r2SCAN+U gives CsF$_4$W in P4/mmm a ρ$_{calc}$ of 5.57 g/cm^3 and a formation energy with respect to competing phases of 97 meV per atom.
DFT (r2SCAN) predicts that CrNbN in P4/nmm has a ρ$_{calc}$ of 7.78 g/cm^3, a formation energy with respect to competing phases of 70 meV per atom, an atomisation energy per atom of 5.72 eV atom⁻¹ and a N(E$_F$) of 0.41 per eV per atom.
r2SCAN+rVV10 predicts that Th2Te2BrCl3 in Cm has a ρ$_{calc}$ of 6.07 g/cm^3, a formation energy with respect to competing phases of 53 meV per atom and an atomisation energy per atom of 4.89 eV atom⁻¹.
r2SCAN+rVV10 gives Ti4NiBe in Cmmm a ρ$_{calc}$ of 4.98 g/cm^3, a formation energy with respect to competing phases of 49 meV per atom, an atomisation energy per atom of 4.90 eV atom⁻¹ and a N(E$_F$) of 0.62 per eV per atom.